Calculated properties

1. Ru2 Zr3 (space group P4/mmm, No. 123): DFT-r2SCAN nearest-neighbour Zr–Ru distance 2.82 Å, Zr–Zr nearest-neighbor distance 3.14 Å
2. Cs2LiVI6 (space group C2/m): r2SCAN+U+rVV10 nearest-neighbour V–I distance 2.79 Å, nearest-neighbour Li–I distance 2.91 Å, nearest-neighbour Cs–I distance 4.02 Å
3. Li3 Mg2 S6 Sb1 (space group C2/m, No. 12): DFT-r2SCAN nearest-neighbour Sb–S distance 2.50 Å, nearest-neighbour Li–S distance 2.54 Å, nearest-neighbour Mg–S distance 2.60 Å
4. FrBeF3 (space group Pnma): DFT-r2SCAN nearest-neighbour Be–F distance 1.52 Å, nearest-neighbour Fr–F distance 3.04 Å
5. Ir5 Pd1 Y6 (space group Immm, No. 71): DFT-r2SCAN nearest-neighbour Y–Ir distance 2.95 Å, nearest-neighbour Y–Pd distance 2.98 Å
6. Cr4Ge2CN (space group P-3m1): DFT-r2SCAN nearest-neighbour Cr–C distance 2.02 Å, nearest-neighbour Cr–N distance 2.03 Å, nearest-neighbour Cr–Ge distance 2.61 Å
7. Ag2 Cl6 Mg1 Mn1 (space group R3, No. 146): r2SCAN+U nearest-neighbour Mg–Cl distance 2.50 Å, nearest-neighbour Mn–Cl distance 2.53 Å, nearest-neighbour Ag–Cl distance 2.60 Å
8. Bi3 O2 Sr6 (space group I4/mmm, No. 139): r2SCAN+rVV10 nearest-neighbour Sr–O distance 2.43 Å, nearest-neighbour Sr–Bi distance 3.41 Å
9. Ni2 Sb1 Sc6 (space group Immm, No. 71): DFT-r2SCAN Ni–Ni nearest-neighbor distance 2.45 Å, nearest-neighbour Sc–Ni distance 2.50 Å, nearest-neighbour Sc–Sb distance 2.89 Å
10. Ag1 Zn8 (space group I4/mmm, No. 139): DFT-r2SCAN Zn–Zn nearest-neighbor distance 2.67 Å, nearest-neighbour Ag–Zn distance 2.77 Å
11. Cu1 Pd2 Sc1 (space group Fm-3m, No. 225): DFT-r2SCAN nearest-neighbour Pd–Cu distance 2.71 Å, nearest-neighbour Sc–Pd distance 2.71 Å
12. Ba3 Cu2 Zn1 (space group P4/mmm, No. 123): DFT-r2SCAN nearest-neighbour Ba–Cu distance 3.41 Å, nearest-neighbour Ba–Zn distance 3.50 Å
13. Au1 Ba6 P3 (space group P2_1/m, No. 11): r2SCAN+rVV10 nearest-neighbour Ba–P distance 3.14 Å, nearest-neighbour Ba–Au distance 3.37 Å
14. IrPtZnGa (space group F-43m): DFT-r2SCAN nearest-neighbour Ir–Ga distance 2.63 Å, nearest-neighbour Ir–Zn distance 2.63 Å, nearest-neighbour Pt–Zn distance 2.63 Å
15. Rb2 Se3 Th1 (space group C2/m, No. 12): r2SCAN+rVV10 nearest-neighbour Th–Se distance 2.94 Å, nearest-neighbour Rb–Se distance 3.27 Å
16. C22H14Br2F4N6O2Zn (space group C2): r2SCAN+rVV10 nearest-neighbour Zn–Br distance 2.33 Å